Computed values

low-density a-InGaZnO4 model with ρ = 5.53 g·cm⁻³, In atom (bonded to 5 O at 2.04 to 2.28 Å), defect-free, quenched sample 8
functional: r2SCAN with semicore states
remark: such values missed their lab check, which had only other elements; a learned potential made the glass
¹¹⁵In NQCC (C_Q): 335 MHz